{"formula": "Ru(EtCp)2 adsorbed on a free monolayer of WSe2", "case": "adsorbed without dissociation, 0.66/nm²", "xc": "r²SCAN+rVV10", "closest nonbonded contact between adsorbate H and surface Se [angstrom]": 2.81}